Simulation summary

When the (110) surface of PdAl2 (Fm-3m) (18.7 Å film) is calculated with r2SCAN, the surface energy is 1.4 J/m².
When V$_{5}$W$_{4}$Cr(1 1 0) surface (#123) (6.4 Å thick layer) is calculated with PBEsol, the surface energy is 3.3 J/m².
When Y$_{2}$Ta$_{2}$C$_{3}$(0 0 1) surface (#12) (5.4 Å thick layer) is calculated with r2SCAN+D3(BJ) (remark: doubtful: it includes the strain energy of another functional's geometry), the surface energy is 2.3 J/m².
When the (110) surface of WN (Pm-3m) (3.9 Å film) is calculated with HSE06 (remark: doubtful: it includes the strain energy of another functional's geometry), the surface energy is 4.0 J/m².
When Cr$_{5}$Al(1 0 1) surface (#123) (5.5 Å thick layer) is calculated with PET-OMat-S (machine-learned potential), the surface energy is 2.8 J/m².
We ran PET-OMAD-S (machine-learned potential) on TiNbRu$_{2}$(1 1 0) surface (#123) (8.6 Å thick layer) and found that its surface energy is 2.3 J/m².
We ran r2SCAN+D3(BJ)+SOC on Ca$_{3}$Mg$_{2}$In$_{3}$(1 0 0) surface (#71) (11.7 Å thick layer) (remark: doubtful: it includes the strain energy of another functional's geometry) and found that its surface energy is 1.1 J/m².
When Sc$_{6}$RuGe$_{2}$(10$\bar{1}$0) surface (#189) (12.5 Å thick layer) is calculated with PBEsol, the surface energy is 1.4 J/m².